Calculated properties

According to r2SCAN, an O atom (bonded to 2 In and 1 Ga; 2.82 Å from the defect) at interstitial H (charge -1; as H on metal; nearest metals Ga at 1.6 Å, Zn at 2.9 Å, Ga at 3.2 Å, In at 3.2 Å and Ga at 3.3 Å) in amorphous InGaZnO4 (remark: such values missed their lab check; a learned potential made the glass; usually not the lowest form at this charge) has a quadrupole coupling C_Q of ¹⁷O of 3.76 MHz and a field-gradient asymmetry η of 0.56.